Simulation summary

| formula | symmetry | method | colour CIELAB (L*) | colour CIELAB (a*) | colour CIELAB (b*) | colour CIELAB (C*) |
|---|---|---|---|---|---|---|
| Au$_{6}$In$_{2}$Sn | C2/m | DFT-r2SCAN | 86 | -1 | 2 | 2 |
| TiPd$_{8}$Zn$_{2}$ | C2/m | DFT-r2SCAN | 85 | -1 | 2 | 2 |
| YPdAg | Cmcm | DFT-r2SCAN | 77 | 3 | 18 | 19 |
| Mg$_{5}$Pt$_{2}$Bi$_{2}$ | Cmce | DFT-r2SCAN | 86 | -3 | -2 | 4 |